Computed values

crystal, space group, theory, compression modulus [GPa]
cubic CdLaYAl, F-43m, HISS, 58
orthorhombic ordered In0.8Al0.2As, Imm2, PBEsol, 58